Computed values

formula, symmetry, system, theory, upper cut-off frequency enclosing 50% of the integrated spectral thermal conductivity κ(ω) for 100 nm grains [cm-1], upper cut-off frequency enclosing 90% of the integrated spectral thermal conductivity κ(ω) for 100 nm grains [cm-1]
wurtzite MgO, P6₃mc, at 300 K, DFT (r2SCAN), 210, 373
NiO₁₂Ru₂Sr₆, C2/m, at 300 K, r²SCAN+U, 69, 288
AlLaO₃, Cmcm, at 600 K, DFT (r2SCAN), 63, 385
CdMg₂O₃, Cc, at 600 K, DFT (r2SCAN), 70, 287
AgSe3I, Pmna, at 300 K, r²SCAN+rVV10, 20, 47
Ge₂K₂O₆Zn, C222₁, at 300 K, DFT (r2SCAN), 55, 289
Tb3WO6(BO3), P63, at 600 K, DFT (r2SCAN), 54, 289
BaSi2As2, P42mc, at 300 K, r²SCAN+rVV10, 48, 177
N₂SiSr, P2₁/c, at 300 K, DFT (r2SCAN), 124, 530
CuHIO₄, Pnma, at 300 K, r²SCAN+rVV10, 60, 181
Bi₂Pt₄Sb₂Ti₃, I4̄2m, at 600 K, DFT (r2SCAN), 46, 92
trigonal F₃La, -, at 300 K, DFT (r2SCAN), 61, 197
GeSe, R-3m, at 600 K, r²SCAN+rVV10, 56, 107
BaC₂O₆Sr, C2/c, at 300 K, DFT (r2SCAN), 47, 127
CCsEr₆I₁₂, R3̄, at 600 K, r²SCAN+rVV10, 21, 62
Hf₂Mg₃N₆Zr, C2/m, at 300 K, DFT (r2SCAN), 113, 383
Ba₂InSe₅Y, Cmc2₁, at 600 K, r²SCAN+rVV10, 42, 98
Mg₂S₄SeZn₃, I4̄m2, at 600 K, DFT (r2SCAN), 65, 133
Cr₂MnSe₄, C2/m, at 600 K, DFT (r2SCAN), 71, 139
SmAsO4, I41/a, at 300 K, DFT (r2SCAN), 90, 253
Sc2S3-type Lu₂Se₃, -, at 600 K, r²SCAN+rVV10, 38, 87
LiAl(PO4)(OH), P-1, at 600 K, DFT (r2SCAN), 117, 344
Bi3Se4Br, C2/m, at 600 K, r²SCAN+rVV10, 27, 80
B₂FeInO₆, R3̄, at 300 K, r²SCAN+U, 114, 270